Computed values

When valence-band holes in GeAs2-type SiP2 is calculated with r²SCAN with spin–orbit coupling, the thermoelectric power at 300 K and a carrier density of 1e+18 cm⁻³ is 551 μV K⁻¹, the thermoelectric power at 300 K and a carrier density of 1e+19 cm⁻³ is 356 μV K⁻¹, the thermoelectric power at 300 K and a carrier density of 1e+20 cm⁻³ is 174 μV K⁻¹ and the thermoelectric power at 300 K and a carrier density of 1e+21 cm⁻³ is 44 μV K⁻¹. When electrons as charge carriers in Na2SnGe2O6(OH)2 (P-1) is calculated with r²SCAN with spin–orbit coupling, the thermoelectric power at 600 K and a carrier density of 1e+18 cm⁻³ is -471 μV K⁻¹, the thermoelectric power at 600 K and a carrier density of 1e+19 cm⁻³ is -276 μV K⁻¹ and the thermoelectric power at 600 K and a carrier density of 1e+20 cm⁻³ is -108 μV K⁻¹. When CuInSnS4 (Imma) is calculated with r²SCAN with spin–orbit coupling (remark: The undoped crystal's own electrons and holes change the coefficient by 10 μV/K or more up to 10¹⁸ per cm³ at 600 K and up to 10¹⁹ at 900 K, and the second set's often at heavier doping and lower temperature too. Those values, of which some even have their sign reversed, hang on the gap, and on giving electrons and holes the same relaxation time. r2SCAN usually makes a gap too narrow. HSE06 gives these bands a gap of 1.32 eV), the undoped thermopower S at 600 K with relaxation time inversely proportional to the DOS is -544 μV K⁻¹ and the undoped thermopower S at 900 K with relaxation time inversely proportional to the DOS is -383 μV K⁻¹. We ran r2SCAN meta-GGA on glaserite-type K3LuV2O8 and found that its maximum polar LO phonon wavenumber is 1011 cm^-1.